PBEsol on HSE06 geometries gives C on Si's site in alpha-quartz SiO2 (space group P3221) (charge -1, spin 1/2, about C1 symmetry, nucleus: Si with 4 O at 1.61 to 1.63 Å, 2.63 Å from the atom with the most spin) (remark: this charge is never the stable one) a local spin population from Voronoi analysis of 0.006 electrons.
r²SCAN on HSE06 geometries gives Co substituting for Si in 4H-SiC (space group P6_3mc, No. 186) (4H polytype, charge -1, spin 2, on the hexagonal site of Si, about Cs symmetry, nucleus: C with 4 Si at 1.87 to 1.89 Å, 4.75 Å from the atom with the most spin, mean of 4 alike) (remark: the ground state is unsure) a local spin population from Voronoi analysis of 0.020 electrons.
DD-PBE0 on HSE06 geometries gives B on Ge's site next to a vacancy of Si in zinc-blende SiGe (space group F-43m) (an ordered alloy, charge 0, spin 1/2, about Cs symmetry, nucleus: Ge with 3 Si at 2.41 to 2.48 Å, 3.69 Å from the atom with the most spin, mean of 2 alike) a local spin population from Voronoi analysis of 0.048 electrons.
HSE06 predicts that Al substituting for Si in beta-Si3N4 (space group P6_3/m, No. 176) (charge 0, spin 1/2, about Cs symmetry, nucleus: Si with 4 N at 1.69 to 1.76 Å, 3.45 Å from the atom with the most spin, mean of 2 alike) has a local spin population from Voronoi analysis of 0.000 electrons, a net s-electron spin within the atom's projector augmented-wave sphere of -0.001 electrons, an atomic p spin population ρp (PAW sphere) of -0.001 electrons and a Nd↑ − Nd↓ in the atom's PAW sphere of 0.001 electrons.
PBEsol on HSE06 geometries predicts that N on O's site next to interstitial H in Si2N2O (space group Cmc21) (charge +1, spin 1/2, about Cs symmetry, nucleus: Si with 1 O at 1.62 Å and 3 N at 1.71 to 1.74 Å, 3.64 Å from the atom with the most spin, mean of 2 alike) has a local spin population from Voronoi analysis of 0.000 electrons.
PBEsol on HSE06 geometries gives a Hf vacancy in monoclinic HfO2 (charge +1, spin 1/2, about C1 symmetry, nucleus: Hf with 7 O at 2.02 to 2.24 Å, 4.22 Å from the atom with the most spin) (remark: a lower, rearranged state exists; the state is in doubt) a local spin population from Voronoi analysis of 0.009 electrons.
r²SCAN on HSE06 geometries predicts that the H-H pair (H_i–H_i) in MgO (charge -1, spin 1/2, about D2h symmetry, nucleus: Mg with 2 H at 1.76 Å and 4 O at 2.03 to 2.14 Å, 1.76 Å from the atom with the most spin, mean of 2 alike) (remark: this charge is never the stable one) has a local spin population from Voronoi analysis of 0.005 electrons.
HSE06 predicts that interstitial F in wurtzite GaN (space group P63mc) (charge 0, spin 1/2, about Cs symmetry, nucleus: F with 1 Ga at 1.87 Å and 1 N at 2.14 Å, part of the defect, 2.14 Å from the atom with the most spin) (remark: this charge is never the stable one) has a local spin population from Voronoi analysis of 0.074 electrons, a net s-electron spin within the atom's projector augmented-wave sphere of 0.004 electrons and an atomic p spin population ρp (PAW sphere) of 0.065 electrons.
PBEsol on HSE06 geometries gives the Au-H pair (Au_Si–H_i) in Si (charge 0, spin 1, about Cs symmetry, nucleus: Si with 1 H at 1.69 Å, 3 Si at 2.33 to 2.35 Å and 1 Au at 2.55 Å, 2.55 Å from the atom with the most spin) (remark: the ground state is unsure) a local spin population from Voronoi analysis of 0.086 electrons.
HSE06 gives a Ge vacancy in Ge (at the measured lattice, charge -1, spin 1/2, about Cs symmetry, nucleus: Ge with 4 Ge at 2.45 to 2.47 Å, 4.21 Å from the atom with the most spin) (remark: probably depends on the cell's size; sensitive to the k-mesh) a local spin population from Voronoi analysis of 0.036 electrons, a net s-electron spin within the atom's projector augmented-wave sphere of 0.003 electrons, an atomic p spin population ρp (PAW sphere) of 0.019 electrons and a Nd↑ − Nd↓ in the atom's PAW sphere of 0.001 electrons.
HSE06 gives the N-F pair (N_O–F_i) in c-In2O3 (charge -1, spin 1/2, about C1 symmetry, nucleus: In with 5 O at 2.14 to 2.29 Å and 1 N at 2.18 Å, 2.18 Å from the atom with the most spin) (remark: a lower, rearranged state exists) a local spin population from Voronoi analysis of -0.005 electrons, a net s-electron spin within the atom's projector augmented-wave sphere of -0.006 electrons, an atomic p spin population ρp (PAW sphere) of -0.006 electrons and a Nd↑ − Nd↓ in the atom's PAW sphere of 0.001 electrons.
HSE06 gives interstitial In in zinc-blende InP (space group F-43m) (charge +2, spin 1/2, about Td symmetry, nucleus: P with 4 In at 2.52 to 2.57 Å, 4.96 Å from the atom with the most spin, mean of 12 alike) a local spin population from Voronoi analysis of 0.003 electrons and an atomic p spin population ρp (PAW sphere) of 0.001 electrons.
HSE06 gives the C-H pair (C_O–H_i) in monoclinic ZrO2 (charge 0, spin 1/2, on the O site with 3 Zr at a mean 2.09 Å, about C1 symmetry, nucleus: Zr with 6 O at 2.10 to 2.24 Å, 1 C at 2.21 Å and 1 H at 2.25 Å, 2.21 Å from the atom with the most spin) (remark: this charge is never the stable one) a local spin population from Voronoi analysis of 0.015 electrons, a net s-electron spin within the atom's projector augmented-wave sphere of 0.003 electrons, an atomic p spin population ρp (PAW sphere) of 0.002 electrons, a Nd↑ − Nd↓ in the atom's PAW sphere of 0.004 electrons and an atomic f spin population ρf (PAW sphere) of 0.001 electrons.
r²SCAN on HSE06 geometries predicts that Zn on the Ga site in ZnGaInO4 (space group P2/m, No. 10) (Ga and Zn ordered in rows, charge 0, spin 1/2, about Cs symmetry, nucleus: O with 1 Zn at 2.00 Å and 3 In at 2.16 to 2.17 Å, 2.89 Å from the atom with the most spin, mean of 2 alike) has a local spin population from Voronoi analysis of 0.045 electrons.
PBEsol on HSE06 geometries gives P on N's site in wurtzite AlN (space group P63mc) (charge +1, spin 1/2, about C3v symmetry, nucleus: P with 4 Al at 2.22 to 2.42 Å, part of the defect and with the most spin) a local spin population from Voronoi analysis of 0.433 electrons.